Computed values

With r²SCAN+rVV10 with HSE06 band edges, we obtain for P-3m1 HfSe2(0001) on P4mm PbTiO3(100) a ΔE$_v$ (film relative to the substrate) of 0.246 eV and a ΔE$_c$ (film relative to the substrate) of -1.61 eV.

Calculations on the Fd$\bar{3}$m Ca$_2$Nb$_2$O$_7$(110)/P4$_2$/nmc ZrO$_2$(100) heterojunction with r²SCAN+rVV10 with HSE06 band edges yield a ΔE$_v$ (film relative to the substrate) of 1.32 eV and a ΔE$_c$ (film relative to the substrate) of -1.45 eV.

With r²SCAN+rVV10 with HSE06 band edges, we obtain for P4/nmm LaOBr(001) on Fd-3m Si(100) a ΔE$_v$ (film relative to the substrate) of -2.99 eV and a ΔE$_c$ (film relative to the substrate) of 0.917 eV.

Calculations on the Fm$\bar{3}$m Rb$_2$Se(111)/Pm$\bar{3}$m BaSnO$_3$(100) heterojunction with r²SCAN+rVV10 with HSE06 band edges yield a ΔE$_v$ (film relative to the substrate) of 1.65 eV and a ΔE$_c$ (film relative to the substrate) of 1.70 eV.